Calculated properties

Within DFT-LDA, ZrMnPt2 in Pmmm (remark: not the ground state) is found to have a net moment of 0.00 μB per atom.
K6Fe2O5 in Cm was studied in HSE06 hybrid DFT, where its net moment equals 0.00 μB per atom.